r²SCAN+rVV10 gives the reaction [C5H7O2]* + Hf(OiPr)4 → OiPr* + [C5H7O2]Hf(OiPr)3 (Hf(OiPr)4 = tetraisopropoxohafnium) at a full inhibitor layer of acetylacetone (enol) (bound by Hacac + NH2* → C5H7O2* + NH3; 3.4 per nm²) on a-Si3N4 surface bearing 4.3 NH2 groups and 4.3 NH groups per nm² (in-plane cell area 1.16 nm²) (remark: not checked against measurements; from a constrained structure, not a true saddle; its edge-sharing tetrahedra may be unusually reactive; one patch of a glass that a learned potential made; the slab has a lower form) a transition-state energy (relative to the separated reactants) of 4.15 eV. rev-vdW-DF2//r²SCAN+rVV10 predicts that the reaction nPrCOOH → C4H7O2* + H* (by C-H scission; nPrCOOH = butanoic acid) on bare tungsten(110) (in-plane cell area 1.13 nm²) (remark: r2SCAN+rVV10 missed its lab check on barriers) has a transition-state energy (relative to the separated reactants) of -1.34 eV. optB88-vdW//r²SCAN+rVV10 predicts that the reaction O-H* + Ru(PhEt)(Et-chd) → O-Ru(PhEt)(Et-chd·H)* (Ru(PhEt)(Et-chd) = (1-ethyl-1,4-cyclohexadiene)(ethylbenzene)ruthenium) at a full inhibitor layer of trimethoxy(propyl)silane (bound by Si(nPr)(OMe)3 + H* → SiC5H13O2* + CH4O; 2.8 per nm²) on amorphous SiO2 with 4.1 OH per nm² (1.45 nm² cell) (remark: not checked against measurements; a structure isn't fully relaxed; from a constrained structure, not a true saddle; one patch of a glass that a learned potential made; the slab has a lower form) has a transition-state energy (relative to the separated reactants) of 5.37 eV and a shift of the transition-state energy by the inhibitor (inhibited less uninhibited surface, each at its best site) of 6.54 eV. r²SCAN+rVV10 gives the reaction In-O + H2O → In-OH + H-O of one molecule with one In-O bond in InGaZnO4 glass (at one 2.27 Å bond picked as typical, with the attacked In bonded to 6 O, and the leaving O to 2 Ga, 1 Zn and 1 In at angles of 95°, 96° and 96° to the bond) (remark: barely checked against measurements; a learned potential made the glass; other bonds change too; probably about 0.2 eV too low, to judge by coupled cluster on molecules; the search is unsure in glasses with a metal; the attacked bond doesn't fully break; a higher saddle may lie on the way) a transition-state energy (relative to the free gas and the empty glass) of 1.16 eV. rev-vdW-DF2//r²SCAN+rVV10 predicts that the reaction RuCpEt(CO)2 → C9H9O2Ru* + H* (by C-H scission; RuCpEt(CO)2 = dicarbonyl(cyclopentadienyl)(ethyl)ruthenium) at a full inhibitor layer of bis(dimethylamino)dimethylsilane (bound by SiMe2(NMe2)2 → SiC6H17N2* + ½ H2; 1.9 per nm²) on bare ruthenium(0001) (in-plane cell area 1.57 nm²) (remark: not checked against measurements; an unconfirmed saddle; the inhibitors move aside, over an unknown barrier) has a transition-state energy (relative to the separated reactants) of 0.67 eV, an activation barrier (from the adsorbed state) of 1.20 eV and a shift of the transition-state energy by the inhibitor (inhibited less uninhibited surface, each at its best site) of 3.20 eV. rev-vdW-DF2//r²SCAN+rVV10 gives the reaction O-H* + Ru(EtCp)2 → O-Ru(EtCp)* + EtCpH (Ru(EtCp)2 = bis(ethylcyclopentadienyl)ruthenium) at a full inhibitor layer of butylphosphonic acid (bound by BuPO3H2 + OH* → PC4H10O3* + H2O; 5.4 per nm²), less one molecule per cell, on amorphous Al2O3 film surface with an areal OH density of 7.2/nm² (in-plane cell area 1.11 nm²) (remark: not checked against measurements; a structure isn't fully relaxed; from a constrained structure, not a true saddle; one patch of a glass that a learned potential made; the reference layer relaxed to a lower form; the slab has a lower form) a transition-state energy (relative to the separated reactants) of 5.84 eV, an activation barrier (from the adsorbed state) of 6.57 eV and a shift of the transition-state energy by the inhibitor (inhibited less uninhibited surface, each at its best site) of 4.90 eV. optB88-vdW//r²SCAN+rVV10 gives the reaction Ru(tmm)(CO)3 → Ru(tmm)(CO)2* + CO (Ru(tmm)(CO)3 = tricarbonyl(trimethylenemethane)ruthenium) at a full inhibitor layer of aniline (bound by aniline + OH* → C6H6N* + H2O; 3.9 per nm²) on amorphous Ta2O5 film surface with an areal OH density of 4.7/nm² (in-plane cell area 1.27 nm²) (remark: not checked against measurements; from a constrained structure, not a true saddle; one patch of a glass that a learned potential made; the slab has a lower form) a transition-state energy (relative to the separated reactants) of 3.46 eV, an activation barrier (from the adsorbed state) of 4.20 eV and a shift of the transition-state energy by the inhibitor (inhibited less uninhibited surface, each at its best site) of 2.92 eV. r²SCAN+rVV10 predicts that the reaction O-[C5H13O2Si]* + MoO2Cl2 → O-MoOCl2(O[C5H13O2Si])* at a full inhibitor layer of trimethoxy(propyl)silane (bound by Si(nPr)(OMe)3 + H* → SiC5H13O2* + CH4O; 2.0 per nm²), less one molecule per cell, on amorphous TiO2 film surface with an areal OH density of 4.1/nm² (in-plane cell area 1.46 nm²) (remark: not checked against measurements; from a constrained structure, not a true saddle; one patch of a glass that a learned potential made) has a transition-state energy (relative to the separated reactants) of -0.20 eV and an activation barrier (from the adsorbed state) of 1.04 eV.